## cubic Laves phase HfV$_{2}$
DFT (PBE) results
formation energy: 0.03 eV per atom

## Ga$_{3}$AsSb$_{2}$ (space group P3m1, trigonal)
r2SCAN+D3(BJ) results
remark: doubtful: it includes the strain energy of another functional's geometry
formation energy: -0.27 eV per atom

## RuGe (space group P6$_{3}$/mmc, hexagonal), input structure: wurtzite (B4)
MACE-MPA-0 (machine-learned potential) results
formation energy: 0.20 eV per atom

## YSc2N3 (space group C2/m), C2/m order with 50% unlike pairs
DFT (PBE) results
formation energy: -1.79 eV per atom

## LaZn$_{2}$B (space group P6$_{2}$22, hexagonal)
SevenNet-l3i5 (machine-learned potential) results
formation energy: -0.14 eV per atom

## In5Sb3Bi2 (space group R3m)
DFT (PBE) results
formation energy: -0.07 eV per atom

## NiAg (space group R$\bar{3}$m, rhombohedral)
DFT (PBE) results
formation energy: 0.27 eV per atom

## Co$_{3}$Au$_{3}$Sn$_{2}$ (space group R$\bar{3}$m, rhombohedral)
r2SCAN+rVV10 results
remark: doubtful: it includes the strain energy of another functional's geometry
formation energy: 0.17 eV per atom

## AuAlBr$_{4}$ (space group Cmmm, orthorhombic)
DFT-LDA results
remark: doubtful: it includes the strain energy of another functional's geometry
formation energy: -0.85 eV per atom

## Cr4GaTlC2 (space group P-6m2)
r2SCAN meta-GGA results
remark: doubtful: it includes the strain energy of another functional's geometry
formation energy: 0.19 eV per atom

## ordered NbMoSe$_{2.5}$Te$_{1.5}$ (space group P3m1, trigonal)
SevenNet-0 (machine-learned potential) results
remark: doubtful: it includes the strain energy of another functional's geometry
formation energy: -0.60 eV per atom

## PrRh3C2 (space group P6/mmm, hexagonal)
PET-OMat-S (machine-learned potential) results
formation energy: -0.01 eV per atom

## ilmenite-type MgSiO$_{3}$
DFT (PBE) results
remark: doubtful: it includes the strain energy of another functional's geometry
formation energy: -2.64 eV per atom
observed: formation enthalpy = -1486.6 kJ/mol, or -3.0815 eV/atom (ilmenite, 298 K)

## ordered InGa$_{0.5}$Al$_{0.5}$S$_{3}$ (space group P$\bar{6}$m2, hexagonal)
MACE-MPA-0 (machine-learned potential) results
formation energy: -0.62 eV per atom

## KNaNb2O6 (space group R3)
DFT (PBE) results
formation energy: -2.52 eV per atom

## WSiC$_{2}$ (space group P6$_{3}$mc, hexagonal)
DFT-LDA results
remark: doubtful: it includes the strain energy of another functional's geometry
formation energy: 0.32 eV per atom

## Ni$_{3}$Pd$_{3}$Sn$_{2}$ (space group Pm, monoclinic)
DFT (PBE) results
formation energy: -0.29 eV per atom

## TiWMoNi (space group F$\bar{4}$3m, cubic)
MACE-MPA-0 (machine-learned potential) results
formation energy: -0.07 eV per atom

## AuAg$_{7}$InSn (space group Pm, monoclinic)
optB88-vdW results
remark: doubtful: it includes the strain energy of another functional's geometry
formation energy: 0.07 eV per atom

## W4S5Se3 (space group Pm), Pm order with 25% unlike pairs
MACE-MPA-0+D3(BJ) (machine-learned potential) results
formation energy: -0.81 eV per atom

## Sc6YN7 (space group R-3m)
optB86b-vdW results
remark: doubtful: it includes the strain energy of another functional's geometry
formation energy: -2.11 eV per atom

## ordered ZnS$_{0.5}$Se$_{0.5}$ (space group Cm, monoclinic)
DFT (PBE) results
formation energy: -0.74 eV per atom

## InGa2As2P (space group P3m1)
PET-OMat-S (machine-learned potential) results
formation energy: -0.30 eV per atom

## ordered AlIn$_{0.5}$Ga$_{0.5}$S$_{3}$ (space group R3, rhombohedral)
DFT-LDA results
formation energy: -0.93 eV per atom